Calculated properties

S at the I position (SI) in matlockite-type BaFI (25% S) was studied in r2SCAN, where its net spin moment of the cell equals 1 μB and its largest spin moment on one atom equals 0.522 μB.
Sn at the Zr position (SnZr) (next to 6 Te) in trigonal Zr3Se2Te4 (No. 164) (1 in 12) was studied in rVV10, where its density of states within about 0.4 eV of the Fermi level equals 0.359 states/eV per atom.
Within HSE06, Nb at the Ti position (NbTi) in tetragonal TiNi2ZnAl4 (No. 139) (1 in 4) is found to have a density of states within about 0.4 eV of the Fermi level of 0.274 states/eV per atom.
A neutral vacant P site (VP) (site 2 of 2) in trigonal InAl5P2As4 (No. 156) (48-atom cell) was studied in HSE06 (remark: doubtful), where its net spin moment of the cell equals 0.500 μB and its largest spin moment on one atom equals 0.036 μB.
Within SevenNet-0 (machine-learned potential), tetragonal Sr2AsBr (No. 141) is found to have a shear modulus (Hill average) of 15.63 GPa, a Young's modulus (Hill average) of 41.42 GPa, an elastic constant C11 of 76.89 GPa, an elastic constant C12 of 17.69 GPa, an elastic constant C13 of 23.34 GPa and an elastic constant C33 of 71.84 GPa.
tetragonal Ba2MgZn3Si4 (No. 115) was studied in PBEsol, where its bulk modulus equals 64 GPa.
Within LDA, L12 MnNi3 (No. 221) is found to have a density of states within about 0.4 eV of the Fermi level of 1.292 states/eV per atom, a spin polarisation near the Fermi level of 23.97 % and a largest spin moment on one atom of 2.932 μB. In experiments on it, the ordered moment is 3.18 μB (for Mn, ordered alloy, average Mn moment).
an orthorhombic Ni2AgCu5(110) slab (No. 25) (4.2 Å film) was studied in PBEsol, where its density of states within about 0.2 eV of the Fermi level equals 0.936 states/eV per atom.
Bi at the Si position (BiSi) (next to 1 Ir, 7 Nb and 1 Si) in monoclinic Nb2IrSi2 (No. 12) (1 in 12) was studied in PET-OMAD-S (machine-learned potential), where its substitution energy equals 2.89 eV.
Within LDA, a neutral Hf-on-Ti antisite (site 1 of 4) in HfTi4NbN6 (P3m1) (48-atom cell) is found to have a density of states within about 0.4 eV of the Fermi level of 0.410 states/eV per atom.
In3GaAl2N4P2 (C2) was studied in r2SCAN, where its formation energy equals -0.40 eV per atom.
rhombohedral Mn3Fe5 (No. 166) was studied in MEAM (force field) (remark: not the ground state), where its volume equals 12.0 Å³ per atom.